DFT results

| compound | symmetry | system | method | Bader charge of one Hf atom 3.2 Å from the defect center [e] | Bader charge of one O atom 3.2 Å from the defect center [e] | Bader charge of one O atom 3.3 Å from the defect center [e] | Bader charge of one O atom 3.6 Å from the defect center [e] | O QTAIM charge (single atom, 3.7 Å from the defect centre, lower-valued of 2 site types there) [e] | 2-atom average QTAIM charge for the higher-valued of 2 kinds of O site 3.7 Å from the defect centre [e] |
|---|---|---|---|---|---|---|---|---|---|
| monoclinic HfO2 | P21/c | Al on Hf's site next to F on O's site, charge 0, on the O site with 3 Hf at 2.04 to 2.14 Å | DFT-r2SCAN | 2.66 | -1.35 | -1.29 | -1.35 | -1.36 | -1.29 |